| Crystal | Symmetry | System | Theory | Theoretical E_gap (HOMO-LUMO) [eV] |
|---|---|---|---|---|
| rhombohedral KSrBr₃ | R-3, No. 148 | neutral Sr monovacancy, supercell of 30 atoms | r2SCAN | 2.124 |